PBEsol+D3(BJ) gives InGa3Se2S2 in P3m1 (remark: doubtful: it includes the strain energy of another functional's geometry) an energy of mixing from In2SeS and Ga2SeS in the P-6m2 structure of 22.67 meV/atom.